Crystal, Functional, Remark, Result
Pnnm Pd2B(101) on P3121 BaZnO2(0001), r2SCAN+rVV10, -, shortest distance across the interface 1.31 angstrom; dipole potential step across the interface 1.52 eV
GaS on InSe, r2SCAN+rVV10, -, interface binding energy 11.8 meV/Å²; d_int 3.47 angstrom; interlayer dipole step -0.0565 eV
CuSe2 (010) [Pnnm] on top of Bi2Te3 (0001) [R-3m], r2SCAN+rVV10, -, shortest distance across the interface 3.48 angstrom; dipole potential step across the interface 0.238 eV
Au (111) [Fm-3m] on top of PbSe (111) [Fm-3m], r2SCAN+rVV10, -, shortest distance across the interface 2.86 angstrom; dipole potential step across the interface 1.07 eV
CaSO4 (010) [Cmcm] on top of Zr3GeO8 (001) [I-42m], r2SCAN+rVV10, -, work of separation W_sep 0.776 J m⁻²; shortest distance across the interface 2.44 angstrom; dipole potential step across the interface -0.446 eV
I4/mmm In(110) on C2/m In2Ge2O7(010), r2SCAN+rVV10, -, shortest distance across the interface 2.11 angstrom; dipole potential step across the interface -0.519 eV
NiTe2 (0001) [P-3m1] on top of BaZnOS (001) [Cmcm], r2SCAN+rVV10, this method failed a lab check: work of separation, work of separation W_sep 0.352 J m⁻²
YSb on AlSb(001), r2SCAN with HSE06 band edges, this method failed a lab check: a barrier's change between two contacts on one III–V crystal; this method failed a lab check: a barrier's change between two nitrides or other such compounds on Si or Ge, n-type Schottky barrier 1.46 eV; p-type Schottky barrier 0.115 eV
W (110)/single-layer BiOCl junction, r2SCAN+rVV10, the sheet didn't stay whole, Wad (unrelaxed) 0.617 J m⁻²; interlayer spacing at the contact 2.53 angstrom; work function Φ of the contact 4.98 eV; VL shift on addition of the two-dimensional layer -0.682 eV
Fm-3m RbI(100) on Pnma Ca2GeO4(100), r2SCAN+rVV10 with HSE06 band edges, -, VBO (RbI − Ca2GeO4) 0.970 eV; CBO (RbI − Ca2GeO4) 0.122 eV
TiO2 (101) [P42/mnm] covered by YPt2 (111) [Fd-3m], r2SCAN+rVV10 with HSE06 band edges, this method failed a lab check: a barrier's change between two metals on one substrate, n-type Schottky barrier 0.405 eV; p-type Schottky barrier 2.97 eV
La2O2Te (101) [I4/mmm] on top of Sc2O2S (0001) [P63/mmc], r2SCAN+rVV10, -, work of separation W_sep 0.592 J m⁻²; shortest distance across the interface 1.94 angstrom; dipole potential step across the interface -1.14 eV